First-principles data

Within DSH, orthorhombic ordered AlAs0.75Sb0.25 (space group No. 25) (pressurized to 6 GPa) is found to have a calculated minimum direct energy gap of 1.445 eV.
Within DFT-LDA, rhombohedral CdAsSe3 (space group No. 148) (same cell size and shape as CdPSe3) is found to have a calculated minimum direct energy gap of 0.898 eV.
Experiment gives unstrained AgInTe2 (I-42d) a smallest direct gap of 1.12 eV (300 K, absorption). Within DFT (PBEsol), tetragonal AgInTe2 (space group No. 121) (ε_biax = +1% in the (110) plane, all other strains zero) is found to have a calculated minimum direct energy gap of 1.010 eV.
Within HSE06 hybrid DFT, MgB2GeN4 (space group I-42m) is found to have a calculated minimum direct energy gap of 4.506 eV.
Within HSE06 hybrid DFT, cubic ordered Mg0.25Zn0.75Se (space group No. 215) is found to have a calculated minimum direct energy gap of 2.601 eV.
Within HISS, rhombohedral ordered In0.2Ga0.6Al0.2Sb (space group No. 160) ((0001) biaxial strain, ε = +1%) is found to have a calculated minimum direct energy gap of 0.772 eV, a total energy per atom referenced to zero strain of 2.380 meV atom⁻¹ and an average of the two in-plane principal stresses (tension taken as positive) of 1.260 GPa.
orthorhombic ordered K0.5Na0.5AuS (space group No. 38) was studied in GW (G0W0@HSE06), where its calculated minimum direct energy gap equals 3.476 eV.
Experimentally, AlSb (zincblende, F-43m) has a smallest direct gap of 2.4 eV. tetragonal AlSb (space group No. 136) was studied in GLLB-SC, where its calculated minimum direct energy gap equals 1.758 eV.